DFT results

| Crystal | Case | Method | Remark | Isotropic hyperfine interaction with the indium-115 nucleus [MHz] | Smallest-magnitude principal value of the ¹¹⁵In hyperfine tensor [MHz] | ¹¹⁵In hyperfine coupling tensor principal component (intermediate in magnitude) [MHz] | ¹¹⁵In HFCC (largest-magnitude principal component) [MHz] |
|---|---|---|---|---|---|---|---|
| InGaZnO4 (amorphous, low density, 5.24 g/cm³) | In atom (neighbours O at 2.10, 2.21, 2.27, 2.27, 2.27 and 2.43 Å; H at 2.31 Å; nearest metal Zn at 3.01 Å; 2.31 Å from the defect) at an O vacancy holding one H (charge 0; as H on metal; the missing O was bonded to 2 In and 1 Zn; nearest metals In at 1.8 Å, In at 1.9 Å, Zn at 2.2 Å, Zn at 2.5 Å and In at 3.5 Å) | LAK on r2SCAN geometries | not checked against measurements; a learned potential made the glass; the isotropic part lacks core polarization; this form is never the stable one in HSE06 | 149 | 146 | 146 | 156 |